Computed values

formula  symmetry  case  theory  remark  surface formation energy [J/m²]
tetragonal BTaO4  I4_1/amd  (110) surface, film 4.4 angstroms in thickness  SevenNet-0 (machine-learned potential)  -  1.28
tetragonal NdRh2Si2  I4/mmm  (100) surface, film 6.1 angstroms in thickness  DFT (PBEsol)  -  2.04
FeTeS  Pmn21  (100) surface, 3.6 Å film  DFT (PBE)  doubtful: it includes the strain energy of another functional's geometry  0.58
Cd2Zn2Se3Te  Cm  (010) surface, 6.3 Å film  PBE+D3  doubtful: it includes the strain energy of another functional's geometry  0.39
trigonal PtSeTe  P3m1  (11-20) surface, film 5.9 angstroms in thickness  DFT (PBE)  -  0.67
Au4Ag  R-3m  (10-11) surface, 9.9 Å film  EAM (force field)  -  1.09
PtPdTe4  P21/c  (010) surface, 9.9 Å film  LAK  doubtful: it includes the strain energy of another functional's geometry  0.03
monoclinic ordered Mg0.4Cd0.4Hg0.2Te0.2Se0.8  C2  (100) surface, film 9.7 angstroms in thickness  optB88-vdW  doubtful: it includes the strain energy of another functional's geometry  0.72
tetragonal WSi2  I4/mmm  (110) surface, film 11.3 angstroms in thickness  DFT (PBEsol)  -  2.55
monoclinic PtAu5  C2/m  (100) surface, film 7.1 angstroms in thickness  DFT (PBE)  -  0.80
WC-type MoP  -  (11-20) surface, film 11.3 angstroms in thickness  DFT (PBE)  -  2.37
monoclinic Ti3MoSi2C6  C2  (100) surface, film 4.8 angstroms in thickness  PET-OMAD-S (machine-learned potential)  -  1.75
monoclinic MnFeGe2  P2_1  (100) surface, film 4.6 angstroms in thickness  SevenNet-l3i5 (machine-learned potential)  -  0.83
orthorhombic ordered Al0.5Ga0.5P  Pmmn  (001) surface, film 21.6 angstroms in thickness  PET-OMAD-S (machine-learned potential)  -  0.76
monoclinic NaOH  P21/m  (010) surface, 8.4 Å film  r2SCAN+D4  doubtful: it includes the strain energy of another functional's geometry  0.57
tetragonal Y3Al2  P4_2/mnm  (100) surface, film 8.2 angstroms in thickness  SevenNet-0 (machine-learned potential)  -  0.89
wurtzite HgSe  -  (11-20) surface, film 8.7 angstroms in thickness  DFT (PBE)  doubtful: it includes the strain energy of another functional's geometry  0.09
tetragonal CuBiOTe  P4/nmm  (100) surface, film 6.0 angstroms in thickness  PET-OMAD-S (machine-learned potential)  -  0.49
C54 TiSi2  -  (001) surface, film 6.3 angstroms in thickness  DFT (PBE)  doubtful: it includes the strain energy of another functional's geometry  1.89
tetragonal PtCu  P4mm  (110) surface, film 3.9 angstroms in thickness  DFT (PBE)  doubtful: it includes the strain energy of another functional's geometry  1.77
monoclinic Ge2BiSbTe5  Cm  (010) surface, film 12.1 angstroms in thickness  LAK  doubtful: it includes the strain energy of another functional's geometry  0.08
rhombohedral ordered CdS0.8Se0.2  R3m  (11-20) surface, film 4.2 angstroms in thickness  AM05  doubtful: it includes the strain energy of another functional's geometry  0.33
beta-Y2Si2O7  C2/m  (110) surface, film 16.1 angstroms in thickness  MACE-MPA-0 (machine-learned potential)  -  1.01
tetragonal ZrCoNiSi2  I-4m2  (100) surface, film 3.7 angstroms in thickness  DFT-LDA  doubtful: it includes the strain energy of another functional's geometry  2.56
rhombohedral LiAlS2  R3m  (11-20) surface, film 3.8 angstroms in thickness  PBE+D3(BJ)  doubtful: it includes the strain energy of another functional's geometry  0.34
InGaN2  Cm  (010) surface, 8.4 Å film  r2SCAN+D3(BJ)-ATM  doubtful: it includes the strain energy of another functional's geometry  1.74
AgCoO2  R-3m  (11-20) surface, 8.5 Å film  r2SCAN meta-GGA  doubtful: it includes the strain energy of another functional's geometry  1.66
CuAu-type NaBi  -  (101) surface, film 11.3 angstroms in thickness  DFT (PBE)  -  0.28
fct CoPt  -  (101) surface, film 13.1 angstroms in thickness  DFT (PBE)  -  1.70
monoclinic Zr6CN5  C2/m  (100) surface, film 14.7 angstroms in thickness  SevenNet-0 (machine-learned potential)  -  2.03
L10 FePd  -  (110) surface, film 9.4 angstroms in thickness  MEAM (force field)  -  2.06
NaCl-type LaS  -  (001) surface, film 11.6 angstroms in thickness  DFT (PBE)  doubtful: it includes the strain energy of another functional's geometry  0.56